PBE0-D3(BJ)/SMD//B3LYP-D4 predicts that the aqueous cleavage of the Si-N bond of Si(NH2)-NH at a corner of the cage Si4(NH)6, whose other corners bear H (a cluster model of silicon nitride) by water (neat H₂O, associative path, 3 added explicit H₂O) (remark: this method missed its lab check; ωB97M-V's Si-N barriers are far below those from measured etch rates) has a Gibbs free energy barrier at 25 °C (largest rise from the reactants or any preceding minimum) of 76.5 kJ/mol and a log10 of the Eyring rate constant per bond (s⁻¹) in pure water at 25 °C of -0.6. ωB97M-V/C-PCM//B3LYP-D4 gives the Si-C hydrolysis step in acidic wet etching of low-k OSG (modeled by the Si(CH3)2(OH)-CH3 cluster) with aqueous H3O⁺ (explicit solvation by 3 further H2O, 1 mol dm⁻³ etchant, direct mechanism involving no adduct, as an alternative to the lowest route found) (remark: this method missed its lab check; probably too high, as the hydronium must stay beside the bond) a Gibbs free energy barrier at 25 °C (largest rise from the reactants or any preceding minimum) of 165.6 kJ/mol. LC-ωPBE-D3(BJ)/SMD//B3LYP-D4 predicts that the aqueous cleavage of the Si-O bond of Si(OSiH3)F2-OSiH3 (a cluster model of SiO2) by HF (6 further explicit waters, etchant at 1 mol/L, associative path) (remark: this method missed its lab check) has a Gibbs free energy barrier at 25 °C (largest rise from the reactants or any preceding minimum) of 45.8 kJ/mol and a log10 of the per-bond transition state theory rate in s⁻¹ at 25 °C in 1 M etchant of 4.8. ωB97M-V/SMD//B3LYP-D4 predicts that the aqueous oxidation of the Si-C bond of Si(OH)3-CH2SiH3 (a cluster model of SiC or SiCO) by H2O2 with F⁻ (3 further explicit waters, etchant at 1 mol/L, its parts already together, multistep oxidation) (remark: this method missed its lab check) has a Gibbs free energy barrier at 25 °C (largest rise from the reactants or any preceding minimum) of 156.6 kJ/mol and a log10 of the reaction rate per bond in 1/s from the Eyring equation at 25 °C with the preassociated etchant complex at 1 M of -14.6. ωB97M-V/C-PCM//B3LYP-D4 gives the aqueous oxidation of the Ge-Ge bond of GeH2(OH)-GeH3 (a cluster model of germanium) by HO2⁻ (3 further explicit waters, etchant at 1 mol/L, an alternative to the lowest path found, multistep oxidation) (remark: this method missed its lab check; rough, as a constrained structure stands in for a saddle; ωB97M-V's barriers for Ge and SiGe are far above those from measured etch rates) a Gibbs free energy barrier at 25 °C (largest rise from the reactants or any preceding minimum) of 77.3 kJ/mol. LC-ωPBE-D3(BJ)/SMD//B3LYP-D4 gives the breaking of the Ga-O bond in a cluster model of Ga2O3, Ga(OH)F(H2O)-OGa(OH)2(H2O), on reaction with HF in the aqueous phase (plus 3 explicit H2O, etchant conc. 1 M, route beginning with attachment of the incoming group to the metal) (remark: this method missed its lab check; the metal has fewer neighbors than in many solids, so may react far more easily than its film; the metal may hold too few waters; ωB97M-V's barriers on metals are below measured ones; forms with a further bridge, which can be much lower, were left out) a Gibbs free energy barrier at 25 °C (largest rise from the reactants or any preceding minimum) of 37.8 kJ/mol and a log10 of the per-bond transition state theory rate in s⁻¹ at 25 °C in 1 M etchant of 6.2. PBE0-D3(BJ)/SMD//B3LYP-D4 predicts that the aqueous oxidation of the Si-Si bond of SiH3-SiH3 (a cluster model of silicon) by H2O2 with NH3 (3 further explicit waters, etchant at 1 mol/L, its parts already together, multistep oxidation) (remark: this method missed its lab check) has a Gibbs free energy barrier at 25 °C (largest rise from the reactants or any preceding minimum) of 76.7 kJ/mol and a log10 of the reaction rate per bond in 1/s from the Eyring equation at 25 °C with the preassociated etchant complex at 1 M of -0.6. r²SCAN-D4/SMD//B3LYP-D4 predicts that the ethylenediamine-mediated aqueous-phase reaction of H2O with the silicon cluster model Si(SiH3)2(OH)-SiH3 that breaks the Si–Si bond (3 extra explicit H2O, [etchant] = 1 M, associative pathway) (remark: this method missed its lab check) has a Gibbs free energy barrier at 25 °C (largest rise from the reactants or any preceding minimum) of 42.6 kJ/mol and a log10 of the per-bond transition state theory rate in s⁻¹ at 25 °C in 1 M etchant of 5.3. LC-ωPBE-D3(BJ)/SMD//B3LYP-D4 gives H2PO4⁻-induced splitting of Si(OH)3-OSi(OH)3 (SiO2 model cluster) at its Si–O bond under aqueous conditions (3 extra explicit H2O, [etchant] = 1 M, associative pathway) (remark: this method missed its lab check) a Gibbs free energy barrier at 25 °C (largest rise from the reactants or any preceding minimum) of 64.7 kJ/mol and a log10 of the per-bond transition state theory rate in s⁻¹ at 25 °C in 1 M etchant of 1.5. ωB97M-V/SMD//B3LYP-D4 predicts that the F⁻-assisted reaction Si(GeH3)(OH)2-GeH3 + H2O (aq, Si-Ge cleavage, SiGe cluster model) (1 M etchant, 3 more waters treated explicitly, associative channel, distinct from the lowest-lying path found) (remark: this method missed its lab check; ωB97M-V's barriers for Ge and SiGe are far above those from measured etch rates) has a Gibbs free energy barrier at 25 °C (largest rise from the reactants or any preceding minimum) of 60.4 kJ/mol. ωB97M-V/C-PCM//B3LYP-D4 gives the aqueous cleavage of the Si-O bond of Si(OH)3-OHf(OH)3 (a cluster model of a silicate of Hf) by HF with H3O⁺ (3 further explicit waters, etchant at 1 mol/L, its parts already together, an alternative to the lowest path found, associative path) (remark: this method missed its lab check; the metal has fewer neighbors than in many solids, so may react far more easily than its film; the metal may hold too few waters; forms with a further bridge, which can be much lower, were left out) a Gibbs free energy barrier at 25 °C (largest rise from the reactants or any preceding minimum) of 65.2 kJ/mol. r²SCAN-D4/SMD//B3LYP-D4 gives OH⁻-induced splitting of Si(OH)3-OSi(OH)3 (SiO2 model cluster) at its Si–O bond under aqueous conditions (6 extra explicit H2O, [etchant] = 1 M, associative pathway) (remark: this method missed its lab check) a Gibbs free energy barrier at 25 °C (largest rise from the reactants or any preceding minimum) of 63.1 kJ/mol and a log10 of the per-bond transition state theory rate in s⁻¹ at 25 °C in 1 M etchant of 1.7. ωB97M-V/C-PCM//B3LYP-D4 predicts that B–F bond cleavage in [B(OH)F2-F]⁻ by OH⁻ in aqueous solution (3 additional explicit water molecules, 1 M etchant, dissociative pathway) (remark: this method missed its lab check; continuum solvation is poor at so high a charge) has a Gibbs free energy barrier at 25 °C (largest rise from the reactants or any preceding minimum) of 88.0 kJ/mol and a log10 of the per-bond transition state theory rate in s⁻¹ at 25 °C in 1 M etchant of -2.6. LC-ωPBE-D3(BJ)/SMD//B3LYP-D4 gives the OH⁻-induced splitting of the Si–N bond of the water-solvated silicon nitride cluster Si(OH)3-NH2 (4 extra explicit H2O, [etchant] = 1 M, associative pathway) (remark: this method missed its lab check; ωB97M-V's Si-N barriers are far below those from measured etch rates) a Gibbs free energy barrier at 25 °C (largest rise from the reactants or any preceding minimum) of 48.1 kJ/mol and a log10 of the per-bond transition state theory rate in s⁻¹ at 25 °C in 1 M etchant of 4.4. LC-ωPBE-D3(BJ)/SMD//B3LYP-D4 predicts that the aqueous cleavage of the Si-N bond of Si(NH2)3-NH2 (a cluster model of silicon nitride) by NH2OH (by its O) (1 M etchant, 3 more waters treated explicitly, associative channel, distinct from the lowest-lying path found) (remark: this method missed its lab check; ωB97M-V's Si-N barriers are far below those from measured etch rates) has a Gibbs free energy barrier at 25 °C (largest rise from the reactants or any preceding minimum) of 65.1 kJ/mol. LC-ωPBE-D3(BJ)/SMD//B3LYP-D4 gives the splitting of the SiF2-Si bond by H2O at a (100)-type edge atom of a water-solvated ten-atom silicon cage with dangling bonds saturated by hydrogen (neat H₂O, associative path, 3 added explicit H₂O) (remark: this method missed its lab check) a Gibbs free energy barrier at 25 °C (largest rise from the reactants or any preceding minimum) of 70.8 kJ/mol and a log10 of the Eyring rate constant per bond (s⁻¹) in pure water at 25 °C of 0.4.